Calculated properties

According to PBEsol, SnSrBa in F-43m has a bulk modulus B of 24 GPa. According to DD-r2SCANH, ordered Ga0.5Al0.5N in R-3m (strained +1.5% in shear between [0001] and [1-100]) has a theoretical lowest direct band-gap energy E_dir of 4.620 eV. According to PBEsol, ordered Rb0.5K0.5O in C2/c has a cell volume per atom of 20.1 Å³/atom. According to HSEsol, AuPd3Fe2 in P4/mmm has a density of states N(E) averaged over approximately E_F ± 0.2 eV of 0.374 states/eV per atom, a spin polarization near E_F of -44.43 % and a maximum site-projected spin moment of 3.542 μB. According to HSE06, AgPd2V in P4/mmm has a cell volume per atom of 15.0 Å³/atom. According to PBEsol, Zr6Cr3NiIr2 in Cmmm has a lowest optical phonon frequency at Γ (imaginary shown as negative) of 85.97 cm⁻¹. At the PET-OMat-S (machine-learned potential) level, Ni2PdCo in P4/mmm shows a G_Hill of 84.52 GPa, an E_VRH of 217.5 GPa, an elastic stiffness c11 of 243.4 GPa, an elastic stiffness c12 of 130.6 GPa, an elastic stiffness c13 of 135.9 GPa and an elastic stiffness c33 of 239.6 GPa. At the MGGAC level, ScSbS2 in P1 (on the lattice of ScBiS2) shows a theoretical lowest direct band-gap energy E_dir of 1.793 eV. At the mBEEF level, Al3In2P2Sb3 in R3m (remark: doubtful: the gap is so narrow that the bands may be inverted) shows a hole conductivity effective mass (directional harmonic mean) of 0.172 m_e. According to PBEsol+D3(BJ), HgBeS2 in Cm has a hole conductivity effective mass (directional harmonic mean) of 0.375 m_e. According to PET-MAD-S 1.6 (machine-learned potential), AlTa4Si in I422 (remark: without LO-TO splitting) has a maximum zone-center phonon frequency (no LO-TO splitting) of 443 cm⁻¹. According to r2SCAN, In6Au2AgNi3 in R-3 ((0001) biaxial strain, ε = +3%) (remark: without LO-TO splitting) has a maximum zone-center phonon frequency (no LO-TO splitting) of 233 cm⁻¹. According to PBEsol, VNi2AgS4 in P-42m (+2.4% [110] uniaxial strain) (remark: without LO-TO splitting) has a maximum zone-center phonon frequency (no LO-TO splitting) of 446 cm⁻¹. According to TASK, ZrZn2O4 in Imma has a theoretical band gap E_g of 3.59 eV. According to PBEsol, Ag2NaLiI4 in I-42m has a hole conductivity effective mass (directional harmonic mean) of 0.662 m_e, a G_Hill of 3.62 GPa, an E_VRH of 10.24 GPa, an elastic stiffness c11 of 24.79 GPa, an elastic stiffness c12 of 20.04 GPa and an elastic stiffness c13 of 18.16 GPa. At the SOGGA level, InSc2S in R-3m shows a cell volume per atom of 20.1 Å³/atom.